[r2SCAN-L] Pd4AuGaP (palladium gold gallium phosphide) (P4/mmm, No. 123) (remark: doubtful): average DOS within approximately ±0.2 eV of the Fermi level = 0.389 states/eV per atom
[HSE06 hybrid DFT] HfLi2 intermetallic (P6/mmm, No. 191): average DOS within approximately ±0.2 eV of the Fermi level = 0.529 states/eV per atom, Fermi velocity averaged over the Fermi surface = 4.474 10⁵ m/s
[r2SCAN meta-GGA] Sc3ZnAl2 intermetallic (P4/mmm, No. 123): average DOS within approximately ±0.2 eV of the Fermi level = 0.501 states/eV per atom, intraband plasma frequency ωp (isotropic average) = 3.428 eV, ħω_p,ab = 3.708 eV, Drude plasma energy ħω_p along the c axis = 2.786 eV, (ρλ)_avg over directions = 18.73 10⁻¹⁶ Ω m², bulk resistivity × MFP, basal plane = 16.03 10⁻¹⁶ Ω m²
[HSE06 hybrid DFT] NbPt2 intermetallic (Immm, No. 71), +2% uniaxial strain parallel to [010]: average DOS within approximately ±0.2 eV of the Fermi level = 0.417 states/eV per atom, Fermi velocity averaged over the Fermi surface = 7.952 10⁵ m/s, strain energy = 4.050 meV/atom, uniaxial normal stress (compression negative) = 4.473 GPa
[r2SCAN meta-GGA] Y2ZrP3 (yttrium zirconium phosphide) (I4/mmm, No. 139), +0.5% (001) biaxial strain: average DOS within approximately ±0.2 eV of the Fermi level = 0.255 states/eV per atom, strain energy = 0.901 meV/atom, avg. in-plane stress (+ = tension) = 1.343 GPa
[HSE06 hybrid DFT] Zn2ZrTi intermetallic (P4mm, No. 99), lattice fixed to that of Mg2ZrTi: average DOS within approximately ±0.2 eV of the Fermi level = 0.501 states/eV per atom, Fermi velocity averaged over the Fermi surface = 4.755 10⁵ m/s
[r2SCAN meta-GGA] Zr2GaSb3 (P-4m2), +3.6% shear strain between [100] and [001]: average DOS within approximately ±0.2 eV of the Fermi level = 0.345 states/eV per atom, strain energy = 5.061 meV/atom, shear stress τ = 2.001 GPa
[HSE06 hybrid DFT] Ti3S2Se3Te (P3m1): average DOS within approximately ±0.2 eV of the Fermi level = 0.208 states/eV per atom
[WC] NbRu2Pt (P4/mmm), +1.12% shear strain between [100] and [001]: average DOS within approximately ±0.2 eV of the Fermi level = 0.774 states/eV per atom, Fermi velocity averaged over the Fermi surface = 4.588 10⁵ m/s, strain energy = 1.269 meV/atom, shear stress τ = 2.474 GPa
[HISS] TiMoAl intermetallic (P63/mmc, No. 194): average DOS within approximately ±0.2 eV of the Fermi level = 0.342 states/eV per atom
[r2SCAN+rVV10] SrAu2GeS2Se2 (C2, No. 5), lattice fixed to that of SrAg2GeS2Se2: average DOS within approximately ±0.2 eV of the Fermi level = 0.022 states/eV per atom
[HSE06 hybrid DFT] BeAu2 intermetallic (I4/mmm, No. 139): average DOS within approximately ±0.2 eV of the Fermi level = 0.208 states/eV per atom, Fermi velocity averaged over the Fermi surface = 12.88 10⁵ m/s